Computed values

[r²SCAN] PdCu6Au in P-6m2: permittivity at 633 nm (ε1) = -12, permittivity at 633 nm (ε2) = 14